sidorenkite (Na3Mn(CO3)(PO4)) was studied in r²SCAN+U+rVV10, where its E_form equals -2.24 eV per atom.

GdVO3 (space group Pnma, orthorhombic) was studied in r2SCAN, where its E_form equals -3.25 eV per atom.

BaMg2F6 (space group Pnma, orthorhombic) was studied in r2SCAN, where its E_form equals -3.94 eV per atom.

TbIrSn (space group P-62m) was studied in r2SCAN, where its E_form equals -0.93 eV per atom.

Within r2SCAN, HgPdP2O7 (space group C2/c, monoclinic) is found to have an E_form of -1.68 eV per atom.

KLuZnSe3 (space group Cmcm) was studied in HSE06, where its E_form equals -1.55 eV per atom.

eta6-Cu5Sn4 (space group C2) was studied in r²SCAN+rVV10, where its E_form equals 0.00 eV per atom.

Within r2SCAN, Zr8BC7 (space group Fm-3m, cubic) (non-spin-polarized) is found to have an E_form of -0.92 eV per atom.

Within r²SCAN+D4, Y3ZnC3 (space group P4/mmm, tetragonal) is found to have an E_form of -0.29 eV per atom.

chalcopyrite MgGeAs2 was studied in r²SCANh, where its E_form equals -0.37 eV per atom.

Within r2SCAN, Zr3MnFe8 (space group R3m) is found to have an E_form of -0.17 eV per atom.

TlSr16Co7Nb8O48 (space group Fm-3m) (no spin) was studied in r²SCAN+U, where its E_form equals -2.76 eV per atom.